An O–O defect pair (O_i–O_i) in ordered Hf0.5Zr0.5O2 [Pc] (polar orthorhombic phase, Hf and Zr in alternate (001) planes, charge 0, at a 3-fold site of O, C1 symmetry, local vibrational mode: the 2nd highest of 2, mainly a stretch of O-O) was studied in DFT-r2SCAN (remark: its lab check passed, but had no case like this; the structure may be metastable in r2SCAN), where its ¹⁶O → ¹⁸O isotope shift of the harmonic frequency (both defect O atoms substituted) equals -21.8 1/cm and its change in harmonic vibrational wavenumber when one ¹⁶O located 1.46 Å from the defect's oxygen is replaced by ¹⁸O equals -28.5 1/cm.

Within r²SCAN+rVV10, the band of the skeletal bend at CH bonded to two C and Hf (the 2nd highest in wavenumber of 3 such; 2 modes per cell) at the reacting site after the step O-H* + Hf(MeCp)2Me(OMe) → O-Hf(MeCp)2Me* + MeOH on α-cristobalite SiO2(101) with a single-silanol density of 4.9 nm⁻² (lateral cell size 1.6 nm²) (remark: the product may have lower forms) is found to have a participation of the named motion in the band of 68 %.

An S atom (in SH; bonded to H, and to Ti of the surface; accepting an H bond from O) of the adsorbed product of the step H2S → SH* + H* (H2S dissociates at a bond to H) on bare rutile TiO2(110) (coverage 0.87 per nm²) was studied in HSE06 ΔSCF on r²SCAN+rVV10 geometries (remark: its lab check passed, but had no case like this; the product may have lower forms), where its S 2p3/2 core-level binding energy (CLBE, from the surface's pre-adsorption vacuum level, aligned to one measured peak) equals 167.51 eV.

Cl on O's site in amorphous In-Ga oxide (In:Ga = 1:5) (mean over sites, Fermi level at the conduction band minimum, against ½Cl2 and ½O2) was studied in HSE06 (relaxed in HSE06) (remark: a learned potential made the glass; not checked against measurements; some of its traps are shallow in r2SCAN, and may ionise in a larger cell), where its formation energy of the defect in the -1 charge state equals 3.48 eV.

An F atom (bonded to 2 Pd of the surface) of reacted ClF3 (split into Cl (on Pd) and 3 × F (on Pd)) on adsorbate-free Pd(111) (areal coverage of 0.95 per square nanometer) was studied in RPBE ΔSCF on r²SCAN+rVV10 geometries (remark: its lab check passed, but had no case like this; other products may be lower), where its F 1s binding energy (referenced to the Fermi level, calibrated to one measured line) equals 681.93 eV.

Within HSE06 on r²SCAN geometries, an In atom (bonded to 5 O; to 6 O without the defect; 2.19 Å from the defect) at an O vacancy (charge +2; the missing O was bonded to 3 In and 1 Zn; nearest metals In at 2.2 Å, Zn at 2.2 Å, In at 2.5 Å, In at 2.5 Å and Zn at 3.2 Å) in amorphous In-Zn oxide (In:Zn = 1:2) (remark: such values missed their lab check, which had only other elements; a learned potential made the glass; includes a lasting rearrangement of the glass; the sign means little, as η is near 1) is found to have a nuclear quadrupole interaction constant C_Q(¹¹⁵In) of -268 MHz.

the reaction Hf(NH)F2* → HfF2* + NH* on Hf/N-terminated HfN(100) was studied in rev-vdW-DF2 (remark: this method missed its lab check), where its activation energy from the adsorbed reactant equals 2.03 eV.

An O atom (bonded to 1 Ga and 2 Zn; to 1 In, 1 Ga and 2 Zn without the defect; 2.86 Å from the defect) at an O vacancy holding one H (charge -1; as H on metal; the missing O was bonded to 1 In, 1 Ga and 1 Zn; nearest metals Zn at 1.7 Å, In at 1.9 Å, Ga at 2.3 Å, Ga at 2.6 Å and Ga at 3.1 Å) in amorphous InGaZnO4 was studied in HSE06 on r²SCAN geometries (remark: such values missed their lab check; a learned potential made the glass; it may ionize in a larger cell; metals trap two of the electrons, and in HSE06 such forms are almost never as stable as charge +1; the sign means little, as η is near 1), where its ¹⁷O quadrupole coupling C_Q (eQV_zz/h) equals 4.53 MHz.

Within DFT-r2SCAN, an O atom (bonded to 2 Ga and 1 Zn; 3.63 Å from the defect) at interstitial H (charge -1; as a hydroxyl; nearest metals Zn at 2.4 Å, Ga at 2.4 Å, Ga at 2.5 Å, Ga at 2.7 Å and In at 2.9 Å) in a-InGaZnO (In:Ga:Zn = 3:2:1) (remark: not checked against measurements; a learned potential made the glass; metals trap two of the electrons, and in HSE06 such forms are almost never as stable as charge +1; includes a lasting rearrangement of the glass; without the cell's charged background, about 0.2 eV higher per unit of positive charge; with the core hole its sign may differ) is found to have an O 1s binding energy shift in the initial-state approximation, relative to the O mean in the pristine film of -0.03 eV and a defect-induced initial-state shift in the O 1s binding energy of the same atom of -0.33 eV.

Within DFT-r2SCAN, an O atom (bonded to 1 In, 1 Ga and 1 Zn; 2.90 Å from the defect) at an O vacancy holding one H (charge -1; as H on metal; the missing O was bonded to 2 In and 1 Ga; nearest metals Ga at 1.6 Å, In at 1.7 Å, In at 2.4 Å, Zn at 3.3 Å and Zn at 3.7 Å) in a-InGaZnO (In:Ga:Zn = 5:1:6) (remark: such values missed their lab check; a learned potential made the glass; it may ionize in a larger cell; metals trap two of the electrons, and in HSE06 such forms are almost never as stable as charge +1) is found to have a ¹⁷O quadrupole coupling C_Q (eQV_zz/h) of 4.64 MHz and an EFG asymmetry parameter η of 0.68.

a regular Ge-O bond near the interface of HfO2 on Ge(001) (0.0 Å into the Ge from interface 1, the upper (001) face of Ge against HfO2, total charge 0, reaction: Ge-O + H2 → Ge-H + H-O) was studied in DFT-HSE06 (remark: one path at one site in one model; the bonds that change differ from those named; an end point may not be fully relaxed; the path dips below its start; the path dips below its end; not checked against measurements), where its reaction energy, ΔE equals 0.02 eV.

a shorted capacitor of polar (Pca21) Hf0.5Zr0.5O2 (001) between Mo(110) electrodes (8 cation planes thick, ordered alloy, bcc Mo strained to fit the film, abrupt single-domain model, polarization counted from cubic fluorite, with Sc in place of all the outermost cations and 1/2 O removed for each outermost cation at its top interface) was studied in RPBE on r²SCAN+rVV10 geometries (remark: not checked against measurements; such voltages were far off in lab checks, mostly with the wrong sign), where its built-in voltage V_bi (top minus bottom electron barrier, D = 0) equals 0.23 V.

Within rev-vdW-DF2//r²SCAN+rVV10, the removal of one surface atom as SiBr(g) on Si(111) slab with Br surface coverage of 5.2 atoms per square nanometre, built from the bare (2×2) surface with adatoms and rest atoms (lateral cell area of 1.53 nm²) (remark: not checked against measurements; a rebuilt layer, which a real surface needn't reach; an upper bound) is found to have an E_removal (easiest site found, any ligands from the surface) of 3.41 eV.

Within DFT-HSE06, a Sn–W defect pair (Sn_Hf–W_Hf) in monoclinic hafnium oxide (charge -2, spin 1, about C1 symmetry, nucleus: O with 2 Hf at 2.05 to 2.09 Å and 1 W at 2.08 Å, 2.08 Å from the atom with the most spin) is found to have a PAW-sphere p spin population of the atom of 0.022 electrons.

an extra Pt atom in amorphous Ti47N33O20 (relaxed from the largest voids, mean over sites) was studied in PBEsol on r²SCAN geometries (remark: the same calculation in r2SCAN missed its lab check; a learned potential made the glass; the glass settled further at some sites; a lower path may be missing; single hops understate the barrier to diffusion), where its smallest single-jump activation barrier equals 2.14 eV and its solution energy at the saddle point of the lowest-barrier hop, relative to bulk Pt equals 2.70 eV.

Within DFT-r2SCAN, an O atom (bonded to 4 In; 3.77 Å from the defect) at interstitial H (charge +1; as a hydroxyl; nearest metals In at 2.4 Å, In at 2.4 Å, In at 2.5 Å, In at 2.7 Å and In at 3.5 Å) in amorphous In2O3 (remark: not checked against measurements; a learned potential made the glass; the structure isn't a minimum in HSE06; without the cell's charged background, about 0.2 eV higher per unit of positive charge; with the core hole its sign may differ) is found to have an O 1s binding energy shift in the initial-state approximation, relative to the O mean in the pristine film of 0.21 eV and a defect-induced initial-state shift in the O 1s binding energy of the same atom of 0.03 eV.